Computed values

Calculations on GaPd$_{8}$Te$_{2}$ [Immm, #71] with r²SCAN yield a mean interband ε2 from 800 to 2500 nm of 38.